Simulation summary

r2SCAN+rVV10 predicts that Ta2C(10-10) (P-3m1) deposited on 4H SiC(10-10), coincidence cell 3 (remark: this method failed a lab check: work of separation) has a work of separation (WoS) of 5.08 J/m².
r2SCAN+rVV10 gives ZrSe2(0001) (P-3m1) deposited on MoO3(100) (Pnma) a work of separation (WoS) of 0.181 J/m², a minimum interfacial distance of 3.05 Å and an interfacial dipole shift of -0.650 eV.
r2SCAN gives cubic Mn2CoH6 [Fm-3m] a misfit strain for the best simple symmetry-preserving match to hexagonal BN(0001) of 2.3 %.
r2SCAN+rVV10 predicts that Cu(110) (Fm-3m) deposited on Rb2TeCl6(110) (Fm-3m) (remark: this method failed a lab check: work of separation) has a work of separation (WoS) of 1.03 J/m².
vdW-DF-cx gives Ti2N2S [P-3m1] (no spin) a D_calc of 4.34 g/cm³ and a total density of states (TDOS) at E_F of 0.053 per eV per atom.
r2SCAN+rVV10 gives rhombohedral TiTaVCr3 [R3m] (partner: Zn(0001)) a work of adhesion to Zn(0001) (r2SCAN+rVV10) of 3.96 J/m² and a W_ad/W_coh with Zn(0001) (r²SCAN+rVV10) of 3.33.
HSE06 predicts that β-NaFeO2-type cadmium germanium nitride (carriers: electrons) has a smallest principal electron effective mass (HSE06) of 0.18 mₑ, a largest principal electron effective mass (HSE06) of 0.20 mₑ, an electron density-of-states effective mass (HSE06) of 0.18 mₑ, an assured electron density-of-states effective mass (HSE06) of 0.18 mₑ, a HSE06 Fermi surface complexity factor for electrons of 1 and an assured electron complexity factor (HSE06) of 1.
r2SCAN+rVV10 predicts that Ni(001) deposited on Al2O3(01−12) (corundum type) has an interface distance d_int of 1.96 Å.
r2SCAN+rVV10 predicts that Fm-3m KCl(100) on Pnna GeAsSe(001) has a work of separation (WoS) of 0.198 J/m², a minimum interfacial distance of 3.35 Å and an interfacial dipole shift of -0.264 eV.
HSE06 with r2SCAN's spin-orbit shift gives a vertical MoS2/PtTe2 heterostructure of monolayers a calculated band gap E_g of PtTe2 of 0.646 eV and a calculated band gap E_g of MoS2 of 2.07 eV.
r2SCAN+rVV10 with HSE06 band edges predicts that SrMoO4(001) (I41/a) covered by CaWO4(001) (I41/a) has a ΔE_v (CaWO4 relative to SrMoO4) of 0.0114 eV and a ΔE_c (CaWO4 relative to SrMoO4) of 0.410 eV.
r2SCAN gives orthorhombic TaVCr [Imma] a D_calc of 11.00 g/cm³, a signed distance to the hull of all other phases (positive above) of -9 meV/atom, a cohesive energy (E_coh) of 5.47 eV atom⁻¹ and a total density of states (TDOS) at E_F of 0.44 per eV per atom.
r2SCAN+rVV10 with HSE06 band edges gives BaS(100) (Fm-3m) covered by Sc2O3(100) (Ia-3) a ΔE_v (Sc2O3 relative to BaS) of -1.84 eV and a ΔE_c (Sc2O3 relative to BaS) of 0.783 eV.
r2SCAN+rVV10 predicts that Fm-3m LiF(100) on Fm-3m CaO(100) has a work of separation (WoS) of 0.438 J/m², a minimum interfacial distance of 1.96 Å and an interfacial dipole shift of -0.269 eV.
dielectric-dependent PBE0 gives a GaN channel with a ZrO1.22N0.52 dielectric (remark: a learned potential made the glass) a calculated insulator band gap of 3.94 eV.
TASK gives BeGeN2 [Pmc21] a calculated smallest vertical gap minus fundamental gap at the TASK level of 0.00 eV.
r2SCAN+rVV10 predicts that MgO(100) (Fm-3m) deposited on Si(100) (Fd-3m) has a minimum interfacial distance of 1.76 Å and an interfacial dipole shift of -2.59 eV.
HSE06 + spin-orbit coupling predicts that MgxZn1−xO (x = 0.125)/CdxZn1−xO (x = 0.1875), (10−10) orientation, at the in-plane lattice constant of Mg0.1875Zn0.8125O (remark: this method failed a lab check: barrier for holes) has a ΔE_v (Mg0.125Zn0.875O relative to Cd0.1875Zn0.8125O) of -0.200 eV.
r2SCAN+rVV10 predicts that K(111) (Im-3m) deposited on CdF2(111) (Fm-3m) has a minimum interfacial distance of 2.56 Å and an interfacial dipole shift of -2.02 eV.
r2SCAN+rVV10 gives Hf(0001) (P63/mmc) deposited on CaF2(111) (Fm-3m) (remark: this method failed a lab check: work of separation) a work of separation (WoS) of 0.525 J/m².
r2SCAN+rVV10 predicts that Ag(111) (Fm-3m) deposited on TmIn3(111) (Pm-3m), coincidence cell 3 has a work of separation (WoS) of 1.82 J/m², a minimum interfacial distance of 2.73 Å and a contact potential difference Φ(Ag) − Φ(TmIn3) of 0.550 eV.
r2SCAN gives PbGe7O16 [Cmmm] a D_calc of 6.82 g/cm³, a signed distance to the hull of all other phases (positive above) of 50 meV/atom and a cohesive energy (E_coh) of 4.81 eV atom⁻¹.
r2SCAN+rVV10 predicts that YOF(0001) (R-3m) deposited on TeO3(0001) (R-3c) has a work of separation (WoS) of 0.634 J/m², a minimum interfacial distance of 1.90 Å and an interfacial dipole shift of -1.34 eV.
r2SCAN gives tetragonal YPd2O4 [I41/a] a net magnetic moment μ of 0.00 μB per atom.